tetragonal Ta3Nb4 [I4/mmm], W dopant on a Ta site (WTa) (site 1 of 2), 1/15 substitution by HSE06 → substitution energy -0.08 eV
Na2CrO4 [I-42m], (100) surface, 5.5 Å film by WC (remark: doubtful: it includes the strain energy of another functional's geometry) → surface energy 0.27 J/m²
Au5Cu, (010) film, approximately 8 Å in thickness, {11-20}-oriented in the parent hexagonal frame, lithium in place of the outermost gold by PBEsol → mean distance to the nearest neighbour 2.564 Å, height between the outermost atoms 7.012 Å, distance from a replaced site to the nearest atom of the rest of the film 2.530 Å
orthorhombic Y2Au3Al4Sn [C222], Ga dopant on an Al site (GaAl) (site 1 of 3), 1/12 substitution by r2SCAN → density of states within about 0.4 eV of the Fermi level 0.288 states/eV per atom
tetragonal Mn8Si(110) surface [I4/mmm], thickness t = 10.4 Å by SevenNet-l3i5 (machine-learned potential) → surface energy 2.88 J/m²
triclinic Ba2Zn2PSbO [P1] by HSE06 → calculated band gap 1.07 eV
orthorhombic LiHTe(110) surface [Pmc2_1], thickness t = 7.4 Å by PBEsol+D3(BJ) → ionization energy 5.13 eV
orthorhombic HfTi2Sb(001) surface [Cmcm], thickness t = 7.8 Å by r2SCAN+D3(BJ)-ATM → calculated band gap 0.00 eV
monoclinic MgHgTeSe [Pm] by PBEsol → formation energy -0.57 eV per atom
tetragonal Pb4GeTe5(100) surface [I4], thickness t = 15.0 Å by PBEsol → ionization energy 4.68 eV
tetragonal Bi2O2Te [I4/mmm] by AM05 → calculated gap between filled and empty levels 0.000 eV
monoclinic HfPtS3Se [Pm], sheet, 2 layers thick by HSE03 → calculated smallest direct gap 1.623 eV, hole mass (harmonic mean over directions) 0.610 m_e
monoclinic Au3Al3Se5S [Cm] by r2SCAN+SOC → volume 22.3 Å³ per atom
MgZr2As2 [P4/mbm] by r2SCAN → formation energy -0.97 eV per atom
Au12Ge [Im-3], Cu substituting for Au, 4.17% Cu by r2SCAN+SOC (remark: doubtful) → density of states within about 0.4 eV of the Fermi level 0.350 states/eV per atom
monoclinic Hf2ZrSn2S10 [Cm], sheet, 2 layers thick by r2SCAN+D3(BJ) → electron effective mass 0.51 electron masses
cubic ZnSe2 [Fm-3m] by PBEsol → density of states within about 0.4 eV of the Fermi level 0.573 states/eV per atom
rhombohedral LaAg2Zn(11-20) surface [R-3m], thickness t = 6.9 Å by rev-vdW-DF2 → density of states within about 0.2 eV of the Fermi level 0.793 states/eV per atom
Nb2FePtSn2 [I-42d] by HSE06 → calculated band gap 1.09 eV
trigonal HfTi3Bi2P2(11-20) surface [P3m1], thickness t = 3.7 Å by BEEF-vdW (remark: doubtful: it includes the strain energy of another functional's geometry) → surface energy 1.00 J/m²
hexagonal AuCu3 [P6_3/mmc], Ni dopant on a Cu site (NiCu), 1/18 substitution by r2SCAN → density of states within about 0.4 eV of the Fermi level 0.335 states/eV per atom
Co2PdNi4 [R-3m], (11-20) surface, 5.0 Å film by r2SCAN+rVV10 → calculated band gap 0.00 eV
MgAl2O4 spinel, Mn dopant on an Al site (MnAl), 1/16 substitution by r2SCAN → net spin moment of the cell 4 μB, largest spin moment on one atom 3.706 μB
orthorhombic PtNi5Al6(010) surface [Cmmm], thickness t = 12.3 Å by r2SCAN+rVV10 → work function 4.88 eV